Computed values

Calculations on a Pca2_1 HfO₂ (001) slab in vacuum (6 cation layers) (polar axis c, 1×2 cell, with 2 × (OH⁻ added on the positive face and H⁺ added on the negative face) per 52 Å² cell) with LDA on r2SCAN+rVV10 geometries (remark: not checked against measurements; sensitive to the arrangement of H) yield a vacuum level at the polarization's positive face minus that at its negative face of 1.05 eV.
Calculations on a Pca2_1 ZrO₂ (101) slab in vacuum (8 cation layers) (polar axis c, with 1 HCl taken up on each face per 37 Å² cell, faces named by its polarization as cut) with LDA on r2SCAN+rVV10 geometries (remark: not checked against measurements; the film left that phase as it relaxed, and what it became depends on the search; sensitive to the arrangement of H) yield a vacuum level at the polarization's positive face minus that at its negative face of 0.81 eV.